DFT-PBEsol predicts that RbScTe2 [R-3m, #166] has a computed smallest direct gap of 1.277 eV.
DFT-PBEsol gives BiSb3Se6 (010) [P2_1/m, #11] (8.0 Å thin film) a computed smallest direct gap of 0.944 eV.
v2-sregTM gives a (100)-oriented slab of AlInSrTe4 (around 12 Å in thickness, indices relative to the ordered structure's axes, outermost Te exchanged for Se) a computed smallest direct gap of 1.698 eV.
HSE06+D3 predicts that a sheet of ZnPS3 [R-3] (4 layers) has a computed smallest direct gap of 3.724 eV.